When GaAs, doped with 10^16.5 cm⁻³ Mg and 10^15 cm⁻³ O, grown at 800 °C with anion share 0.05 is calculated with r2SCAN, the log10 of the holes per cm³ is 17.16, the log10 of the compensating charge per cm³ is 14.09 and the supersaturation is 0.904 eV.

When GaAs doped to 10^19.9 cm⁻³ with beryllium, grown at 1000 °C in 10^−3.5 bar of hydrogen with the anion chemical potential a fraction 0.5 of the way from the anion-poor to the anion-rich limit, and subsequently annealed at 350 °C is calculated with HSE (33% exact exchange) defect energies in mass action, the log10 of the holes per cm³ is 19.90, the log10 of the compensating charge per cm³ is 17.04 and the supersaturation is -0.200 eV.